When ordered AlAs$_{0.5}$Sb$_{0.5}$ (R3m) (under biaxial strain of +0.75% in the (0001) plane) is calculated with PBE+D3(BJ) (remark: without LO-TO splitting), the maximum zone-center phonon frequency (no LO-TO splitting) is 359 cm^-1. We ran PBE+D3 on ordered ZnS$_{0.5}$Te$_{0.5}$ (R3m) (under biaxial strain of -1.6% in the (0001) plane) (remark: without LO-TO splitting) and found that its maximum zone-center phonon frequency (no LO-TO splitting) is 303 cm^-1.